| formula | space group | case | method | remark | result |
|---|---|---|---|---|---|
| ω-Nb | - | +3% uniaxial strain along [1-100], other dimensions held | DFT (r2SCAN) | - | density of states within about 0.2 eV of the Fermi level 0.988 states/eV per atom; mean Fermi velocity 4.643 10⁵ m/s; energy relative to the unstrained cell 13.30 meV/atom; uniaxial stress, positive in tension 7.365 GPa |
| CeAu2Al | Fm-3m, #225 | on the lattice of CeAu2In | DFT (PBEsol) | doubtful: the average over energy may be far from the value at the Fermi level itself, and can even change the other way | density of states within about 0.2 eV of the Fermi level 1.844 states/eV per atom |
| Al2BiSbTe4 | P2/m, #10 | - | DFT-LDA | - | density of states within about 0.2 eV of the Fermi level 0.469 states/eV per atom |
| Sr2PdLiN | P4/mmm, #123 | - | MS-B86bl | - | density of states within about 0.2 eV of the Fermi level 0.121 states/eV per atom |
| TiZrCrMo3 | R3m, #160 | - | hybrid DFT (HSE06) | doubtful: the average over energy may be far from the value at the Fermi level itself, and can even change the other way | density of states within about 0.2 eV of the Fermi level 0.398 states/eV per atom |
| Mg3ZnN | Pm-3m | - | DFT (r2SCAN) | - | density of states within about 0.2 eV of the Fermi level 0.301 states/eV per atom; Drude plasma energy (mean over directions) 4.648 eV; resistivity times mean free path, ρλ (mean over directions) 16.55 10⁻¹⁶ Ω m² |
| Ga3AlAsSb3 | P3m1 | - | DFT-LDA | - | density of states within about 0.2 eV of the Fermi level 0.042 states/eV per atom; shear modulus (Hill average) 33.95 GPa; Young's modulus (Hill average) 85.43 GPa; elastic constant C11 107.1 GPa; elastic constant C12 39.05 GPa; elastic constant C13 26.96 GPa |
| InGeTe2 | R-3m, #166 | +1% uniaxial strain along [1-100] | LDA (VWN) | - | density of states within about 0.2 eV of the Fermi level 0.444 states/eV per atom; mean Fermi velocity 7.167 10⁵ m/s |
| KPtF6 | R-3 | - | OFR2 | - | density of states within about 0.2 eV of the Fermi level 1.264 states/eV per atom |
| CaRhAlSi2 | I-4m2, #119 | - | hybrid DFT (HSE06) | - | density of states within about 0.2 eV of the Fermi level 0.219 states/eV per atom; shear modulus (Hill average) 66.20 GPa; Young's modulus (Hill average) 166.5 GPa; elastic constant C11 179.2 GPa; elastic constant C12 64.71 GPa; elastic constant C13 79.65 GPa |
| NiAg5 | Cmmm, #65 | -0.75% biaxial strain in the (001) plane | r2SCAN+SOC | - | density of states within about 0.2 eV of the Fermi level 0.366 states/eV per atom |
| BaSrCu3O5 | Amm2 | - | AM05 | - | density of states within about 0.2 eV of the Fermi level 0.334 states/eV per atom |
| HfSnSe2Te2 | P-3m1, #164 | - | DFT-LDA | - | density of states within about 0.2 eV of the Fermi level 0.177 states/eV per atom |
| HfV3C2N2 | Pmmm | - | r2SCAN+SOC | - | density of states within about 0.2 eV of the Fermi level 0.562 states/eV per atom |
| AgCu | P63/mmc | - | DFT (PBEsol) | - | density of states within about 0.2 eV of the Fermi level 0.271 states/eV per atom; mean Fermi velocity 8.020 10⁵ m/s |
| Sr2AgGa | Fm-3m, #225 | - | DFT (PBEsol) | - | density of states within about 0.2 eV of the Fermi level 0.770 states/eV per atom; mean Fermi velocity 4.255 10⁵ m/s; shear modulus (Hill average) 17.18 GPa; Young's modulus (Hill average) 44.04 GPa; elastic constant C11 46.62 GPa; elastic constant C12 27.12 GPa |
| Ta2AsP | Imm2, #44 | - | LAK | - | density of states within about 0.2 eV of the Fermi level 0.120 states/eV per atom |
| TaRhCoZn | I-4m2, #119 | at 10 GPa | DFT (r2SCAN) | - | density of states within about 0.2 eV of the Fermi level 0.326 states/eV per atom; mean Fermi velocity 5.711 10⁵ m/s |
| HfPdAgZn | F-43m, #216 | - | DFT (r2SCAN) | - | density of states within about 0.2 eV of the Fermi level 0.582 states/eV per atom; mean Fermi velocity 4.974 10⁵ m/s; Drude plasma energy (mean over directions) 4.928 eV; resistivity times mean free path, ρλ (mean over directions) 11.23 10⁻¹⁶ Ω m² |
| Cu2ThSb2 | P-3m1, #164 | - | HISS+SOC | - | density of states within about 0.2 eV of the Fermi level 0.059 states/eV per atom |
| YZr3N4 | Cmmm | - | DFT (r2SCAN) | - | density of states within about 0.2 eV of the Fermi level 0.267 states/eV per atom |
| Rh2B3 | P63/mmc, #194 | - | DFT-LDA | - | density of states within about 0.2 eV of the Fermi level 0.446 states/eV per atom |
| BaZnGa2Al | I-4m2, #119 | +1% uniaxial strain along [001] | r2SCAN+SOC | - | density of states within about 0.2 eV of the Fermi level 0.317 states/eV per atom; energy relative to the unstrained cell 0.504 meV/atom; uniaxial stress, positive in tension 0.647 GPa |
| IrAgCuGa | F-43m, #216 | - | optB88-vdW | - | density of states within about 0.2 eV of the Fermi level 0.374 states/eV per atom; mean Fermi velocity 7.383 10⁵ m/s |